Simulation summary

Mo2RuAl4B2 (Pmmn), spin-orbit: if heavy / phonons alone in r2SCAN, at 300 K / phonon contribution to the electrical resistivity at room temperature at the r2SCAN level, with any spin-orbit coupling (SOC) correction included 34.51 μΩ·cm / electron MFP at room temperature (r²SCAN, incl. SOC correction if any) 12.8 nm
KSc2Te3 (P-3m1, #164), spin-orbit: if heavy / the Boltzmann equation for a metal (on r2SCAN's electron-phonon coupling, with PBEsol's spin-orbit correction) / phonon contribution to the electrical resistivity at room temperature at the r2SCAN level, with any spin-orbit coupling (SOC) correction included 76.38 μΩ·cm / minimum eigenvalue of the electron-phonon resistivity tensor ρe-ph at room temperature 52.45 μΩ·cm / ratio of the largest to the smallest principal resistivity 16.68 / electron MFP at room temperature (r²SCAN, incl. SOC correction if any) 4.7 nm / Drude relaxation time at room temperature (r2SCAN, with any spin-orbit correction) 10.5 fs / ρ(300 K) for 8 nm × 8 nm wire (r2SCAN, SOC-corrected where applicable) 72.0 μΩ·cm
Li3Co4Si8 (Pm-3m, #221), spin-orbit: if heavy / phonons alone in r2SCAN, at 300 K / phonon contribution to the electrical resistivity at room temperature at the r2SCAN level, with any spin-orbit coupling (SOC) correction included 9.62 μΩ·cm / electron MFP at room temperature (r²SCAN, incl. SOC correction if any) 27.6 nm
Ni3CdZn2Al12 (P4/mmm, #123), spin-orbit: if heavy / phonons alone in r2SCAN, at 300 K / phonon contribution to the electrical resistivity at room temperature at the r2SCAN level, with any spin-orbit coupling (SOC) correction included 7.59 μΩ·cm / electron MFP at room temperature (r²SCAN, incl. SOC correction if any) 18.1 nm
Co3Ni4CuSi16 (R-3m, #166), spin-orbit: if heavy / phonons alone in r2SCAN, at 300 K / phonon contribution to the electrical resistivity at room temperature at the r2SCAN level, with any spin-orbit coupling (SOC) correction included 9.81 μΩ·cm / electron λ_mfp(300 K) 25.1 nm
Ti3O2 (R-3c, #167), spin-orbit: if heavy / phonons alone in r2SCAN, at 300 K / phonon contribution to the electrical resistivity at room temperature at the r2SCAN level, with any spin-orbit coupling (SOC) correction included 70.72 μΩ·cm / electron MFP at room temperature (r²SCAN, incl. SOC correction if any) 5.8 nm
ScTi3N4 (Pm-3m, #221), spin-orbit: if heavy / phonons alone in r2SCAN, at 300 K / phonon contribution to the electrical resistivity at room temperature at the r2SCAN level, with any spin-orbit coupling (SOC) correction included 18.77 μΩ·cm / electron MFP at room temperature (r²SCAN, incl. SOC correction if any) 4.2 nm
Li2Pd3 (P63/mmc, #194), spin-orbit: if heavy / phonons alone in r2SCAN, at 300 K / phonon contribution to the electrical resistivity at room temperature at the r2SCAN level, with any spin-orbit coupling (SOC) correction included 5.19 μΩ·cm / electron MFP at room temperature (r²SCAN, incl. SOC correction if any) 21.0 nm
ScHfPd6 (Fm-3m, #225), spin-orbit: if heavy / the Boltzmann equation for a metal (on r2SCAN's electron-phonon coupling, with PBEsol's spin-orbit correction) / phonon contribution to the electrical resistivity at room temperature at the r2SCAN level, with any spin-orbit coupling (SOC) correction included 6.44 μΩ·cm / ρph(300 K) along the best-conducting direction (r2SCAN, SOC-corrected where applicable) 6.44 μΩ·cm / ratio of worst-direction to best-direction resistivity in r2SCAN, after any SOC correction 1.00 / electron MFP at room temperature (r²SCAN, incl. SOC correction if any) 40.6 nm / Drude transport lifetime τtr at room temperature 50.6 fs / ρ(300 K) for 8 nm × 8 nm wire (r2SCAN, SOC-corrected where applicable) 19.0 μΩ·cm
La2AsTe (R-3m, #166), spin-orbit: if heavy / the Boltzmann equation for a metal (on r2SCAN's electron-phonon coupling, with PBEsol's spin-orbit correction) / phonon contribution to the electrical resistivity at room temperature at the r2SCAN level, with any spin-orbit coupling (SOC) correction included 29.14 μΩ·cm / ρph(300 K) along the best-conducting direction (r2SCAN, SOC-corrected where applicable) 26.65 μΩ·cm / ratio of worst-direction to best-direction resistivity in r2SCAN, after any SOC correction 1.35 / electron MFP at room temperature (r²SCAN, incl. SOC correction if any) 8.2 nm / Drude transport lifetime τtr at room temperature 13.3 fs / ρ(300 K) for 8 nm × 8 nm wire (r2SCAN, SOC-corrected where applicable) 53.0 μΩ·cm
KTlSc3Te6 (C2, #5), spin-orbit: if heavy / the Boltzmann equation for a metal (on r2SCAN's electron-phonon coupling, with PBEsol's spin-orbit correction) / phonon contribution to the electrical resistivity at room temperature at the r2SCAN level, with any spin-orbit coupling (SOC) correction included 76.33 μΩ·cm / ρph(300 K) along the best-conducting direction (r2SCAN, SOC-corrected where applicable) 51.37 μΩ·cm / ratio of worst-direction to best-direction resistivity in r2SCAN, after any SOC correction 32.55 / electron MFP at room temperature (r²SCAN, incl. SOC correction if any) 8.0 nm / Drude relaxation time at room temperature (r2SCAN, with any spin-orbit correction) 19.1 fs / ρ(300 K) for 8 nm × 8 nm wire (r2SCAN, SOC-corrected where applicable) 81.0 μΩ·cm
Ni3Ge (P63/mmc, #194), spin-orbit: if heavy / phonons alone in r2SCAN, at 300 K / phonon contribution to the electrical resistivity at room temperature at the r2SCAN level, with any spin-orbit coupling (SOC) correction included 13.03 μΩ·cm / electron MFP at room temperature (r²SCAN, incl. SOC correction if any) 10.1 nm
Zr3BeB5 (R32), spin-orbit: if heavy / phonons alone in r2SCAN, at 300 K / phonon contribution to the electrical resistivity at room temperature at the r2SCAN level, with any spin-orbit coupling (SOC) correction included 7.40 μΩ·cm / electron MFP at room temperature (r²SCAN, incl. SOC correction if any) 19.5 nm
ScHfTiN3 (P3m1, #156), spin-orbit: if heavy / the Boltzmann equation for a metal (on r2SCAN's electron-phonon coupling, with PBEsol's spin-orbit correction) / phonon contribution to the electrical resistivity at room temperature at the r2SCAN level, with any spin-orbit coupling (SOC) correction included 28.97 μΩ·cm / ρph(300 K) along the best-conducting direction (r2SCAN, SOC-corrected where applicable) 26.20 μΩ·cm / ratio of worst-direction to best-direction resistivity in r2SCAN, after any SOC correction 1.40 / electron MFP at room temperature (r²SCAN, incl. SOC correction if any) 4.8 nm / Drude relaxation time at room temperature (r2SCAN, with any spin-orbit correction) 6.6 fs / ρ(300 K) for 8 nm × 8 nm wire (r2SCAN, SOC-corrected where applicable) 38.2 μΩ·cm
Ir3Sn2Ge (P-62m), spin-orbit: if heavy / the Boltzmann equation for a metal (on r2SCAN's electron-phonon coupling, with PBEsol's spin-orbit correction) / phonon contribution to the electrical resistivity at room temperature at the r2SCAN level, with any spin-orbit coupling (SOC) correction included 6.39 μΩ·cm / minimum eigenvalue of the electron-phonon resistivity tensor ρe-ph at room temperature 2.33 μΩ·cm / ratio of the largest to the smallest principal resistivity 21.45 / electron MFP at room temperature (r²SCAN, incl. SOC correction if any) 21.7 nm / Drude relaxation time at room temperature (r2SCAN, with any spin-orbit correction) 24.9 fs / ρ(300 K) for 8 nm × 8 nm wire (r2SCAN, SOC-corrected where applicable) 4.3 μΩ·cm
PtTe2 (platinum ditelluride) (R-3m, #166), spin-orbit: if heavy / the Boltzmann equation for a metal (on r2SCAN's electron-phonon coupling, with PBEsol's spin-orbit correction) / phonon contribution to the electrical resistivity at room temperature at the r2SCAN level, with any spin-orbit coupling (SOC) correction included 107.84 μΩ·cm / ρph(300 K) along the best-conducting direction (r2SCAN, SOC-corrected where applicable) 99.04 μΩ·cm / ratio of worst-direction to best-direction resistivity in r2SCAN, after any SOC correction 1.32 / electron MFP at room temperature (r²SCAN, incl. SOC correction if any) 6.3 nm / Drude relaxation time at room temperature (r2SCAN, with any spin-orbit correction) 15.3 fs / ρ(300 K) for 8 nm × 8 nm wire (r2SCAN, SOC-corrected where applicable) 158.7 μΩ·cm
La2Zn5Si3 (P4mm, #99), spin-orbit: if heavy / phonons alone in r2SCAN, at 300 K / phonon contribution to the electrical resistivity at room temperature at the r2SCAN level, with any spin-orbit coupling (SOC) correction included 30.75 μΩ·cm / electron MFP at room temperature (r²SCAN, incl. SOC correction if any) 12.0 nm
KNiGa4As2 (R-3m, #166), spin-orbit: if heavy / phonons alone in r2SCAN, at 300 K / phonon contribution to the electrical resistivity at room temperature at the r2SCAN level, with any spin-orbit coupling (SOC) correction included 23.68 μΩ·cm / electron MFP at room temperature (r²SCAN, incl. SOC correction if any) 18.5 nm
ZrTi2GeN (Cmcm, #63), spin-orbit: if heavy / phonons alone in r2SCAN, at 300 K / phonon contribution to the electrical resistivity at room temperature at the r2SCAN level, with any spin-orbit coupling (SOC) correction included 28.09 μΩ·cm / electron MFP at room temperature (r²SCAN, incl. SOC correction if any) 7.1 nm
Sc2SiBSe (R3m), spin-orbit: if heavy / phonons alone in r2SCAN, at 300 K / phonon contribution to the electrical resistivity at room temperature at the r2SCAN level, with any spin-orbit coupling (SOC) correction included 15.67 μΩ·cm / electron MFP at room temperature (r²SCAN, incl. SOC correction if any) 12.2 nm
Mg2Cu3Al8Ge2 (I4/mmm, #139), spin-orbit: if heavy / phonons alone in r2SCAN, at 300 K / phonon contribution to the electrical resistivity at room temperature at the r2SCAN level, with any spin-orbit coupling (SOC) correction included 24.05 μΩ·cm / electron MFP at room temperature (r²SCAN, incl. SOC correction if any) 9.6 nm
D019 WIr3 (P63/mmc), spin-orbit: if heavy / the Boltzmann equation for a metal (on r2SCAN's electron-phonon coupling, with PBEsol's spin-orbit correction) / phonon contribution to the electrical resistivity at room temperature at the r2SCAN level, with any spin-orbit coupling (SOC) correction included 22.41 μΩ·cm / ρph(300 K) along the best-conducting direction (r2SCAN, SOC-corrected where applicable) 19.67 μΩ·cm / ratio of worst-direction to best-direction resistivity in r2SCAN, after any SOC correction 1.22 / electron MFP at room temperature (r²SCAN, incl. SOC correction if any) 5.7 nm / Drude relaxation time at room temperature (r2SCAN, with any spin-orbit correction) 10.4 fs / resistivity of a square wire of width 8 nm at room temperature 27.0 μΩ·cm
Pd5Cu2In2 (P42/mnm, #136), spin-orbit: if heavy / phonons alone in r2SCAN, at 300 K / phonon contribution to the electrical resistivity at room temperature at the r2SCAN level, with any spin-orbit coupling (SOC) correction included 6.44 μΩ·cm / electron MFP at room temperature (r²SCAN, incl. SOC correction if any) 21.2 nm
Mg2NiZnGe2 (P-4m2, #115), spin-orbit: if heavy / phonons alone in r2SCAN, at 300 K / phonon contribution to the electrical resistivity at room temperature at the r2SCAN level, with any spin-orbit coupling (SOC) correction included 12.88 μΩ·cm / electron MFP at room temperature (r²SCAN, incl. SOC correction if any) 11.4 nm
LiPdGa (P-3m1, #164), spin-orbit: if heavy / phonons alone in r2SCAN, at 300 K / phonon contribution to the electrical resistivity at room temperature at the r2SCAN level, with any spin-orbit coupling (SOC) correction included 8.86 μΩ·cm / electron MFP at room temperature (r²SCAN, incl. SOC correction if any) 11.6 nm
Pd3B2 (R-3c, #167), spin-orbit: if heavy / phonons alone in r2SCAN, at 300 K / phonon contribution to the electrical resistivity at room temperature at the r2SCAN level, with any spin-orbit coupling (SOC) correction included 16.49 μΩ·cm / electron MFP at room temperature (r²SCAN, incl. SOC correction if any) 12.6 nm
Pt2TeSe2 (R-3m, #166), spin-orbit: if heavy / the Boltzmann equation for a metal (on r2SCAN's electron-phonon coupling, with PBEsol's spin-orbit correction) (remark: relaxed again to a c axis 10% longer than its try's) / phonon contribution to the electrical resistivity at room temperature at the r2SCAN level, with any spin-orbit coupling (SOC) correction included 56.11 μΩ·cm / electron MFP at room temperature (r²SCAN, incl. SOC correction if any) 7.1 nm
LuHf7Os8 (Pm-3m), spin-orbit: if heavy / the Boltzmann equation for a metal (on r2SCAN's electron-phonon coupling, with PBEsol's spin-orbit correction) / phonon contribution to the electrical resistivity at room temperature at the r2SCAN level, with any spin-orbit coupling (SOC) correction included 3.48 μΩ·cm / ρph(300 K) along the best-conducting direction (r2SCAN, SOC-corrected where applicable) 3.48 μΩ·cm / ratio of worst-direction to best-direction resistivity in r2SCAN, after any SOC correction 1.00 / electron MFP at room temperature (r²SCAN, incl. SOC correction if any) 77.0 nm / Drude transport lifetime τtr at room temperature 82.2 fs / ρ(300 K) for 8 nm × 8 nm wire (r2SCAN, SOC-corrected where applicable) 32.5 μΩ·cm
SrC3Cl (P21/m), spin-orbit: if heavy / phonons alone in r2SCAN, at 300 K / phonon contribution to the electrical resistivity at room temperature at the r2SCAN level, with any spin-orbit coupling (SOC) correction included 13.28 μΩ·cm / electron MFP at room temperature (r²SCAN, incl. SOC correction if any) 21.7 nm
Hf8ReOs7 (Pm-3m, #221), spin-orbit: if heavy / the Boltzmann equation for a metal (on r2SCAN's electron-phonon coupling, with PBEsol's spin-orbit correction) / phonon contribution to the electrical resistivity at room temperature at the r2SCAN level, with any spin-orbit coupling (SOC) correction included 3.72 μΩ·cm / ρph(300 K) along the best-conducting direction (r2SCAN, SOC-corrected where applicable) 3.72 μΩ·cm / ratio of worst-direction to best-direction resistivity in r2SCAN, after any SOC correction 1.00 / electron MFP at room temperature (r²SCAN, incl. SOC correction if any) 73.5 nm / Drude transport lifetime τtr at room temperature 79.2 fs / ρ(300 K) for 8 nm × 8 nm wire (r2SCAN, SOC-corrected where applicable) 34.4 μΩ·cm
TaBeB (P63/mmc, #194), spin-orbit: if heavy / the Boltzmann equation for a metal (on r2SCAN's electron-phonon coupling, with PBEsol's spin-orbit correction) / phonon contribution to the electrical resistivity at room temperature at the r2SCAN level, with any spin-orbit coupling (SOC) correction included 13.39 μΩ·cm / minimum eigenvalue of the electron-phonon resistivity tensor ρe-ph at room temperature 12.55 μΩ·cm / ratio of the largest to the smallest principal resistivity 1.10 / electron MFP at room temperature (r²SCAN, incl. SOC correction if any) 58.0 nm / Drude relaxation time at room temperature (r2SCAN, with any spin-orbit correction) 89.6 fs / ρ(300 K) for 8 nm × 8 nm wire (r2SCAN, SOC-corrected where applicable) 89.5 μΩ·cm
Sc4AsSe3 (P-3m1, #164), spin-orbit: if heavy / phonons alone in r2SCAN, at 300 K / phonon contribution to the electrical resistivity at room temperature at the r2SCAN level, with any spin-orbit coupling (SOC) correction included 33.75 μΩ·cm / electron MFP at room temperature (r²SCAN, incl. SOC correction if any) 6.9 nm